{"formula": "monoclinic CoNiSe₄", "sg": "No. 14", "xc": "r2SCAN", "atomic volume [Å³/atom]": 17.6}
{"formula": "triclinic GaAuSiF₆", "sg": "No. 1", "xc": "r2SCAN", "atomic volume [Å³/atom]": 15.7}
{"formula": "monoclinic Pd₃TiSi₃", "sg": "No. 15", "xc": "r2SCAN", "atomic volume [Å³/atom]": 14.6}
{"formula": "monoclinic V₂La₂Ge₃", "sg": "No. 10", "xc": "r2SCAN", "atomic volume [Å³/atom]": 21.5}
{"formula": "orthorhombic PO₂F", "sg": "No. 19", "xc": "r²SCAN+rVV10", "atomic volume [Å³/atom]": 12.1}
{"formula": "rhombohedral GaAuCaO₄", "sg": "No. 160", "xc": "r2SCAN", "atomic volume [Å³/atom]": 12.3}
{"formula": "orthorhombic HgAuCs", "sg": "No. 62", "xc": "r2SCAN", "atomic volume [Å³/atom]": 39.0}
{"formula": "rhombohedral Re₄V₆CaO₂₄", "sg": "No. 148", "xc": "HSE06", "atomic volume [Å³/atom]": 15.4}
{"formula": "tetragonal In₂TeSe₂", "sg": "No. 109", "xc": "r²SCAN+rVV10", "atomic volume [Å³/atom]": 34.0}
{"formula": "rhombohedral PaTh₄Bi₃O₁₅", "sg": "No. 160", "xc": "r2SCAN", "atomic volume [Å³/atom]": 15.1}
{"formula": "tetragonal SnYSr₂N₃", "sg": "No. 115", "xc": "r2SCAN", "atomic volume [Å³/atom]": 19.0}
{"formula": "monoclinic Al₅NiMg", "sg": "No. 10", "xc": "r2SCAN", "atomic volume [Å³/atom]": 16.1}